crystal; symmetry; case; method; remark; result
TiTa₂VC₃; No. 160; neutral antisite vanadium on the tantalum sublattice (site 2 of 2), 28-atom cell; HSE06; -; near-Fermi-level density of states (DOS, window half-width ≈ 0.4 eV) 0.422 states/eV per atom
AuAgCuIn₃; No. 12; -; GAM; -; near-Fermi-level density of states (DOS, window half-width ≈ 0.4 eV) 0.338 states/eV per atom
SrAu₂AgZn₂; No. 164; -; vdW-DF2; doubtful; near-Fermi-level density of states (DOS, window half-width ≈ 0.4 eV) 0.393 states/eV per atom
Sr₄Pd₃Au₅Sn₂Ge₆; No. 42; -; HSE06; -; near-Fermi-level density of states (DOS, window half-width ≈ 0.4 eV) 0.387 states/eV per atom
VRh; No. 123; -; vdW-DF3-opt2; -; near-Fermi-level density of states (DOS, window half-width ≈ 0.4 eV) 1.109 states/eV per atom
BaZn₂AlGe; No. 107; neutral vacant germanium site (VGe), 25-atom cell; r2SCAN; -; near-Fermi-level density of states (DOS, window half-width ≈ 0.4 eV) 0.329 states/eV per atom
ZrHfS₃Te; No. 8; -; r²SCAN+D3(BJ); -; near-Fermi-level density of states (DOS, window half-width ≈ 0.4 eV) 0.165 states/eV per atom
Ta₂W₃S₁₀; No. 1; bromine at the sulfur position (BrS) (site 10 of 10), 1 in 20; PBEsol; -; near-Fermi-level density of states (DOS, window half-width ≈ 0.4 eV) 0.292 states/eV per atom
MgRh₃B; No. 38; -; MS-PBEl; -; near-Fermi-level density of states (DOS, window half-width ≈ 0.4 eV) 0.623 states/eV per atom
4H-NbSe2; P-6m2; P substituting for Se (site 1 of 4), 1 in 24; LDA; -; near-Fermi-level density of states (DOS, window half-width ≈ 0.4 eV) 0.742 states/eV per atom
Hf₄Zr₃C₂N₅; No. 8; boron at the carbon position (BC) (next to 3 Hf and 3 Zr), 1 in 6; HSE06; -; near-Fermi-level density of states (DOS, window half-width ≈ 0.4 eV) 0.216 states/eV per atom
RuSn₂; No. 140; iron at the ruthenium position (FeRu), 25% Fe; LDA; -; "near-Fermi-level density of states (DOS, window half-width ≈ 0.4 eV) 0.705 states/eV per atom; near-EF spin polarization -22.04 %; cell spin magnetic moment 2.195 μ_B; largest single-site spin moment (m_max) 2.018 μ_B"
Cs₂TaBr₂Cl₂I₂; No. 69; -; r²SCAN-L; doubtful: a missing or small moment may come from starting with too little spin, or none; near-Fermi-level density of states (DOS, window half-width ≈ 0.4 eV) 0.749 states/eV per atom
YSi₃; No. 139; vanadium at the yttrium position (site 2 of 2), 1 in 8; v2-sregTM; doubtful: the run may have ended in a false, metastable or unconverged electronic or spin state; "near-Fermi-level density of states (DOS, window half-width ≈ 0.4 eV) 0.434 states/eV per atom; near-EF spin polarization 0.42 %; cell spin magnetic moment 0.170 μ_B; largest single-site spin moment (m_max) 0.008 μ_B"
Zr₅Sb₃; No. 193; -; r²SCAN-L; -; near-Fermi-level density of states (DOS, window half-width ≈ 0.4 eV) 0.851 states/eV per atom
ZrTiNb₂I₁₂; No. 12; -; r²SCAN+D3(BJ); doubtful; "near-Fermi-level density of states (DOS, window half-width ≈ 0.4 eV) 0.820 states/eV per atom; near-EF spin polarization 24.27 %"
PtPdCu₆; No. 123; -; r²SCAN+SOC; -; near-Fermi-level density of states (DOS, window half-width ≈ 0.4 eV) 0.406 states/eV per atom
PtCu₃; No. 221; -; BEEF-vdW; -; near-Fermi-level density of states (DOS, window half-width ≈ 0.4 eV) 0.472 states/eV per atom
Hf₃Si₂; No. 127; -; AM05; -; near-Fermi-level density of states (DOS, window half-width ≈ 0.4 eV) 0.665 states/eV per atom
TaMo₃S₇Te; No. 156; neutral vacant sulfur site (VS) (site 1 of 7), 36-atom cell; rMS-RPBEl; -; near-Fermi-level density of states (DOS, window half-width ≈ 0.4 eV) 0.141 states/eV per atom
Sr₂Au₃Ga₄Bi; No. 115; neutral vacant gallium site (VGa) (site 2 of 3), 30-atom cell; HSE12s; -; near-Fermi-level density of states (DOS, window half-width ≈ 0.4 eV) 0.367 states/eV per atom
α-CV₂; -; -; PBEsol; -; near-Fermi-level density of states (DOS, window half-width ≈ 0.4 eV) 0.658 states/eV per atom
Zr4MoIr3; I4/mmm; -; AM05; -; near-Fermi-level density of states (DOS, window half-width ≈ 0.4 eV) 0.516 states/eV per atom
SrCaAg2; Pmma; neutral Ag vacancy (next to 2 Ag, 6 Ca and 1 Sr), 32-atom cell; PBEsol; -; near-Fermi-level density of states (DOS, window half-width ≈ 0.4 eV) 0.584 states/eV per atom
YScPt₂; No. 11; silver at the platinum position (AgPt) (10-fold site), 1 in 16; r²SCAN+rVV10; -; near-Fermi-level density of states (DOS, window half-width ≈ 0.4 eV) 0.504 states/eV per atom
Zr5N2; P-1; neutral Zr vacancy (site 1 of 3), 28-atom cell; HISS; -; near-Fermi-level density of states (DOS, window half-width ≈ 0.4 eV) 0.510 states/eV per atom
PtPdAg₁₄; No. 38; neutral vacant silver site (VAg) (site 4 of 7), 32-atom cell; r²SCAN+SOC; -; near-Fermi-level density of states (DOS, window half-width ≈ 0.4 eV) 0.302 states/eV per atom
MgMoF6; R-3; neutral Ar interstitial, 32-atom cell; MGGAC; -; "near-Fermi-level density of states (DOS, window half-width ≈ 0.4 eV) 0.196 states/eV per atom; near-EF spin polarization 100 %; cell spin magnetic moment 8 μ_B; largest single-site spin moment (m_max) 1.758 μ_B"
Sr₂AgCu₃Sb₄; No. 115; neutral antisite copper on the antimony sublattice (CuSb) (site 3 of 3), 40-atom cell; HSE06; -; near-Fermi-level density of states (DOS, window half-width ≈ 0.4 eV) 0.230 states/eV per atom
HfZrTaTe₂Se₄; No. 8; -; r²SCAN+D3(BJ); -; "near-Fermi-level density of states (DOS, window half-width ≈ 0.4 eV) 0.395 states/eV per atom; mixing enthalpy with respect to Cm HfZrTaTe₆ and Cm HfZrTaSe₆ 15.85 meV per atom"
Sc₃RuRh₂Ga₃; No. 189; -; r2SCAN; -; near-Fermi-level density of states (DOS, window half-width ≈ 0.4 eV) 0.683 states/eV per atom
WRh3; P63/mmc; Cr substituting for Rh, 1 in 18; PBEsol; -; near-Fermi-level density of states (DOS, window half-width ≈ 0.4 eV) 0.682 states/eV per atom